DFT results

An O atom (bonded to 1 In and 2 Ga; 3.37 Å from the defect) at an O vacancy holding two H (charge 0; as two H on metals; the missing O was bonded to 3 Ga; nearest metals Ga at 2.0 Å, Ga at 2.1 Å, Ga at 2.5 Å, Ga at 3.4 Å and In at 3.5 Å) in indium gallium oxide (amorphous, 1 In per 5 Ga) was studied in DFT (r2SCAN) (remark: not checked against measurements; a learned potential made the glass; with the core hole its sign may differ), where its initial-state oxygen 1s core-electron binding energy minus its mean value in the film without defects equals 0.29 eV and its initial-state O 1s core-level binding energy shift relative to the same atom in the defect-free structure equals 0.03 eV.
Within optB88-vdW//rev-vdW-DF2, Ru(PhEt)(chd) adsorbed on Ru(10-15) precovered with 5.9 O per nm² (1.69 nm² cell, PhEt: ethylbenzene, chd: 1,3-cyclohexadiene) (remark: the same calculation in rev-vdW-DF2 missed its lab check on clean surfaces; a bond is so stretched that an adsorbate may be little more than its pieces; the layer rearranges into a higher form than its reference, and a lower one may exist; the search may have missed a lower arrangement of the layer) is found to have a surface binding energy of the adsorbate, E_b (negative if bound) of -3.34 eV.